formula; symmetry; system; theory; remark; result
tetragonal SnO; P4/nmm; V_O-mediated F_O diffusion, q = +1; hybrid DFT (HSE06); -; "2D migration barrier in the (0 0 1) plane 1.50 eV; energy of the highest saddle point for an impurity jump 1.50 eV"
tetragonal Mn5GeB2; I4/mcm; (101) facet, outermost layer Mn, subsurface Ge; DFT (r2SCAN); -; work function φ 3.96 eV
RbCuPdF5; Imma; (110) surface, ending in half a plane of RbF over 2 F; DFT (r2SCAN); -; work function φ 5.34 eV
monoclinic Al2Si2O7; C2/c; N_O, at (0.22, 0.27, 0.37), Wyckoff 8f; hybrid DFT (HSE06); further charges may be stable; "(1-/0) thermodynamic transition level above the valence band edge 2.88 eV; (1-/0) thermodynamic transition level below the conduction band edge 4.31 eV"